First-principles data

r²SCAN run on Ca₂NiAl₄Sn₂ (I4/mmm, #139) finished: CIELAB lightness L* = 79, colour parameter a* = -4, CIE b* = 0.00, metric chroma C*_ab = 4
r²SCAN run on NbCo₂Ir (P4/mmm, #123) finished: CIELAB lightness L* = 85, colour parameter a* = -1, CIE b* = 0.00, metric chroma C*_ab = 1
r²SCAN run on PdAgAuIn (F-43m) finished: CIELAB lightness L* = 82, colour parameter a* = 11, CIE b* = 29, metric chroma C*_ab = 31
r²SCAN run on MoFeIr₂ (I4/mmm, #139) finished: CIELAB lightness L* = 82, colour parameter a* = 1, CIE b* = -2, metric chroma C*_ab = 2
r²SCAN+rVV10 run on BaBi2CuS4 (Cmcm) finished: CIELAB lightness L* = 71, colour parameter a* = -1, CIE b* = -6, metric chroma C*_ab = 6
r²SCAN run on Rh₃SnB (R3̄m, #166) finished: CIELAB lightness L* = 82, colour parameter a* = 2, CIE b* = -2, metric chroma C*_ab = 3
r²SCAN run on MgNiAl₄ (Cmcm, #63) finished: CIELAB lightness L* = 87, colour parameter a* = 0.00, CIE b* = -1, metric chroma C*_ab = 1
r²SCAN+rVV10 run on La₆As₃P₂S (C2/m, #12) finished: CIELAB lightness L* = 62, colour parameter a* = 3, CIE b* = 1, metric chroma C*_ab = 3
r²SCAN run on CaY₂AlN (P4/mmm, #123) finished: CIELAB lightness L* = 75, colour parameter a* = -3, CIE b* = 0.00, metric chroma C*_ab = 3
r²SCAN+rVV10 run on LaScC (Pmmn, #59) finished: CIELAB lightness L* = 70, colour parameter a* = 0.00, CIE b* = 1, metric chroma C*_ab = 1
r²SCAN run on BaCaAu₁₀ (Pmmm, #47) finished: CIELAB lightness L* = 80, colour parameter a* = 6, CIE b* = 12, metric chroma C*_ab = 13
r²SCAN run on MgPtIn5 (P4/mmm) finished: CIELAB lightness L* = 93, colour parameter a* = -1, CIE b* = 3, metric chroma C*_ab = 3
r²SCAN run on Y4CPSe2 (P2/m) finished: CIELAB lightness L* = 62, colour parameter a* = -3, CIE b* = 4, metric chroma C*_ab = 5
r²SCAN run on Rh₆Be₅As (Cmmm, #65) finished: CIELAB lightness L* = 73, colour parameter a* = 0.00, CIE b* = -2, metric chroma C*_ab = 2
r²SCAN run on Mo₃MnB₄ (Pmm2, #25) finished: CIELAB lightness L* = 80, colour parameter a* = -2, CIE b* = 6, metric chroma C*_ab = 6
r²SCAN run on ScRhPdZn (F4̄3m, #216) finished: CIELAB lightness L* = 77, colour parameter a* = 1, CIE b* = 7, metric chroma C*_ab = 7
r²SCAN run on MgCo₂Al (P4/mmm, #123) finished: CIELAB lightness L* = 80, colour parameter a* = 2, CIE b* = 1, metric chroma C*_ab = 2
r²SCAN run on ZnHf₃N₂ (P6₃/mmc, #194) finished: CIELAB lightness L* = 78, colour parameter a* = 1, CIE b* = -1, metric chroma C*_ab = 1
r²SCAN run on BaY2Ag3 (P4/mmm) finished: CIELAB lightness L* = 65, colour parameter a* = -3, CIE b* = -7, metric chroma C*_ab = 8
r²SCAN run on CaPd₃In₅ (Cmcm, #63) finished: CIELAB lightness L* = 81, colour parameter a* = 1, CIE b* = 4, metric chroma C*_ab = 4
r²SCAN run on TaRu₆In₅ (Cmmm, #65) finished: CIELAB lightness L* = 74, colour parameter a* = 0.00, CIE b* = -2, metric chroma C*_ab = 2
r²SCAN run on VRhGe (P4/nmm, #129) finished: CIELAB lightness L* = 80, colour parameter a* = 2, CIE b* = 4, metric chroma C*_ab = 4
r²SCAN run on PdBe₄Al (F4̄3m, #216) finished: CIELAB lightness L* = 70, colour parameter a* = -2, CIE b* = -4, metric chroma C*_ab = 5
r²SCAN run on BaLaAu₂ (P4/mmm, #123) finished: CIELAB lightness L* = 79, colour parameter a* = -6, CIE b* = 33, metric chroma C*_ab = 34